Computed values

We ran DD-PBE0 on HSE06 geometries on the $\mathrm{Va_{O}}$–$\mathrm{Hf_{Al}}$ center in θ-alumina (charge 0, spin 1/2, on the Al site with 6 O at a mean 1.93 Å and the O site with 3 Al at a mean 1.79 Å, about Cs symmetry, nucleus: O with 2 Al at 1.75 to 1.89 Å and 1 Hf at 2.07 Å, 2.07 Å from the atom with the most spin, mean of 2 alike) and found that its a$_{iso}$(¹⁷O) is -2.52 MHz, its uniaxial hyperfine constant b of the oxygen-17 nucleus (A∥ = a + 2b) is -4.90 MHz and its integrated spin magnetization in the atom's Voronoi volume is 0.042 electrons.
We ran ωB97M-V/SMD//B3LYP-D4 with no outer waters on the aqueous species Sn(NH$_2$OH)$_2$(H$_2$O)$_2$²⁺ (distorted seesaw, singlet, ligand bound by 2 O on N, protonated at amine N ×2; ligand, in any protonation state: hydroxylamine) and found that its E(HOMO) is -9.987 eV, its orbital energy of the possibly diffuse LUMO is 0.457 eV, its ΔG$_{solv}$ (implicit solvent) is -869.4 kJ/mol and its electric dipole moment with respect to the center of mass is 9.47 D.
We ran CCSD(T)//ωB97X-D3(BJ) on the dissociative attachment of a free electron to ReO$_2$F$_3$ (gas phase, products ReOF$_3$⁻ and O) (remark: not checked against measurements; some of this molecule's thresholds have a large triples correction) and found that its minimum energy thermochemically required for the reaction at 0 K is 2.68 eV.
We ran PBEsol on HSE06 geometries on the point defect $\mathrm{Pt_{Al}}$ in AlN (aluminum nitride) (charge 0, spin 3/2, about C3v symmetry, nucleus: N with 4 Al at 1.89 to 1.91 Å, 3.11 Å from the atom with the most spin) and found that its a$_{iso}$(¹⁴N) is 2.18 MHz, its nitrogen-14 anisotropic hyperfine parameter (A∥ − a)/2 is 0.50 MHz, its e²Qq/h (¹⁴N) is 0.06 MHz and its integrated spin magnetization in the atom's Voronoi volume is 0.034 electrons.
We ran HSE06+D3(BJ) on an O vacancy near the interface of amorphous Al2O3 on SnO(001) (2.6 Å into the amorphous Al2O3 from interface 2, at a site bonded to 3 Al) (remark: one site in one model; one charge is only metastable; this method missed its lab check) and found that its Fermi level position above the SnO VBM where the stable charge state changes between +1 and 0 is -0.24 eV, its E$_C$ − E$_t$ (+1/0, SnO) is 0.49 eV, its thermodynamic charge-state transition energy (+1/0) measured from the valence band top of amorphous Al$_2$O$_3$ is 3.12 eV and its trap level (+1/0) below E$_C$ of a-Al$_2$O$_3$ is 2.32 eV.
We ran optB88-vdW//rev-vdW-DF2 on CHCHCO on the (100) surface of iridium (remark: the same calculation in rev-vdW-DF2 missed its lab check) and found that its E$_{form}$ (ref. CH$_4$(g), H$_2$O(g), H$_2$(g)) is 2.84 eV.
When the reaction (MeCp)* → cyclo[C(CH2)CHCHCHCH]* + H* on Si-terminated ZrSi2(021) (axes c < a < b) is calculated with harmonic transition-state theory on rev-vdW-DF2 (remark: this method missed its lab check on barriers), the 200 °C forward rate constant, log10(k/s⁻¹) is 2.6, the 300 °C forward rate constant, log10(k/s⁻¹) is 4.3, the 400 °C forward rate constant, log10(k/s⁻¹) is 5.4 and the log10 k$_b$ (s⁻¹ per site, unit coverages) at 300 °C is 0.0.
We ran DD-PBE0 on HSE06 geometries on the $\mathrm{Ga_{Si}}$–$\mathrm{As_{Si}}$ center in α-quartz silica [P3$_2$21] (charge -1, spin 1/2, about C1 symmetry, nucleus: Ga with 4 O at 1.80 to 1.82 Å, part of the defect, 3.25 Å from the atom with the most spin) (remark: this charge is never the stable one; the isotropic part lacks core polarization) and found that its isotropic hf interaction constant a of ⁶⁹Ga is 52.9 MHz and its axial hyperfine coupling constant b of ⁶⁹Ga (with A∥ = a + 2b) is 3.12 MHz.